LaCuTe [P4/nmm] | PET-OMat-S (machine-learned potential) | lowest optical phonon at the zone centre (negative if imaginary): -35.71 cm⁻¹
BiSeO [I4/mmm, No. 139] | MACE-MPA-0 (machine-learned potential) | lowest optical phonon at the zone centre (negative if imaginary): 41.97 cm⁻¹